r2SCAN+rVV10 gives YSe₂F (C2) a magnetization M of 0.0 μ_B/atom.
r²SCAN gives CsAsO₃ (Pbcm) a magnetization M of 0.0 μ_B/atom.
r2SCAN+rVV10 predicts that Rb7K2Pt2C4I5 (P21/m) has a magnetization M of 0.0 μ_B/atom.
r²SCAN predicts that the titanium chromium germanide TiCrGe (P4/nmm) has a magnetization M of 0.0 μ_B/atom.
r2SCAN+rVV10 gives Zn2AlAsO6 (R3) a magnetization M of 0.0 μ_B/atom.
r2SCAN+U gives Sr2NiRhO6 (Fm-3m) a magnetization M of 0.0 μ_B/atom.
r²SCAN gives TiTa3C4 (Pm-3m) a magnetization M of 0.0 μ_B/atom.
r2SCAN+U predicts that the manganese iron indium oxide MnFeIn₂O₆ (Pmmn) has a magnetization M of 0.0 μ_B/atom.
PBEsol predicts that TcMn4Os5 (P4/mmm) has a magnetization M of 0.0 μ_B/atom.
r²SCAN gives the yttrium gallium nitride Y₄GaN₅ (Cmcm) a magnetization M of 0.0 μ_B/atom.
r²SCAN predicts that Mo₃VNa₂K₂O₁₂ (Cc) has a magnetization M of 0.0 μ_B/atom.
r²SCAN predicts that the lanthanum scandium indium nitride LaSc₃InN₅ (R3m) has a magnetization M of 0.0 μ_B/atom.
r²SCAN predicts that intermetallic WRuIr₂ (Cmcm) has a magnetization M of 0.0 μ_B/atom.
r²SCAN gives Ba₂PF (R3̄m) a magnetization M of 0.0 μ_B/atom.
r2SCAN+U predicts that BaMo₂P₄O₁₄ (C2/c) (remark: the magnetic order is undecided) has a magnetization M of 0.1 μ_B/atom.
r²SCAN predicts that the tungsten molybdenum nitride WMo₂N₆ (P1̄) has a magnetization M of 0.0 μ_B/atom.
HSEsol gives CsIn(AsO4)F (Pna21) a magnetization M of 0.0 μ_B/atom.
r2SCAN+U gives the sodium nickel oxide NaNiO₂ (C2/c) a magnetization M of 0.0 μ_B/atom.
r2SCAN+rVV10 predicts that TaNF₂ (Pbca) has a magnetization M of 0.0 μ_B/atom.
r2SCAN+U predicts that LaTi7O12 (P1) has a magnetization M of 0.3 μ_B/atom.
r²SCAN predicts that the barium magnesium oxide Ba₂Mg₃O₅ (C2/m) has a magnetization M of 0.0 μ_B/atom.
r²SCAN predicts that Sc2WN4 (Cm) has a magnetization M of 0.0 μ_B/atom.
r2SCAN+rVV10 predicts that MoGeBi (Pnma) has a magnetization M of 0.0 μ_B/atom.
r2SCAN+rVV10 predicts that the thulium osmium telluride Tm₄OsTe₃ (I4/mmm) (remark: 4f moments left out) has a magnetization M of 0.0 μ_B/atom.